| formula | space group | case | method | ΔH<sub>f</sub> [eV/atom] | experimental value |
|---|---|---|---|---|---|
| CuHgSbSe<sub>3</sub> | No. 9 | - | r2SCAN+rVV10 | -0.20 | - |
| Ta<sub>3</sub>N<sub>2</sub> | No. 167 | - | r²SCAN | -1.06 | - |
| LaLuTe<sub>3</sub> | No. 62 | - | r2SCAN+rVV10 | -1.69 | - |
| Ge<sub>2</sub>WO<sub>7</sub> | No. 71 | - | r2SCAN+rVV10 | -1.82 | - |
| Ti2SnO4 | P21/c | - | r2SCAN+U+rVV10 | -2.55 | - |
| Zn<sub>3</sub>InAlN<sub>4</sub> | No. 33 | - | r²SCAN | -0.35 | - |
| ordered Mg<sub>0.4</sub>Cd<sub>0.6</sub>S | No. 44 | - | r2SCAN+rVV10 | -1.13 | - |
| Cs<sub>4</sub>AuSn<sub>3</sub> | No. 82 | - | r²SCAN | -0.39 | - |
| Zr<sub>9</sub>C | No. 194 | - | r²SCAN | -0.20 | - |
| CoZn | No. 166 | - | r²SCAN | 0.05 | - |
| CsInZr<sub>6</sub>F<sub>26</sub> | No. 156 | - | r2SCAN+rVV10 | -3.88 | - |
| CaIrO4 | Pbcn | - | r²SCAN | -1.65 | - |
| V<sub>3</sub>BN<sub>4</sub> | No. 186 | - | r²SCAN | -1.10 | - |
| Cr2Sn2S5 | Pc | - | r2SCAN+rVV10 | -0.79 | - |
| ScMn<sub>3</sub>Si | No. 11 | - | r²SCAN | -0.39 | - |
| body-centered tetragonal indium metal | - | - | r²SCAN | 0.00 | - |
| RuTa<sub>2</sub>O<sub>7</sub> | No. 1 | - | r2SCAN+rVV10 | -2.48 | - |
| RbSmGaH7 | P21 | - | r²SCAN | -0.39 | - |
| HfTiMn<sub>3</sub>Si | No. 186 | - | r²SCAN | -0.40 | - |
| NbMnAuSnSi | No. 11 | - | r²SCAN | -0.34 | - |
| Li<sub>7</sub>P<sub>3</sub>S<sub>11</sub> | No. 2 | - | r2SCANh | -0.99 | - |
| La2ZnNiS5 | Pbcm | - | r2SCAN+rVV10 | -1.66 | - |
| PdSnGe | No. 11 | - | r²SCAN | -0.24 | - |
| gamma-phosphorus(V) nitride | - | no spin | r2SCAN+rVV10 | -0.41 | P3N5 (phase not stated): formation enthalpy -298 kJ/mol, or -0.386 eV/atom |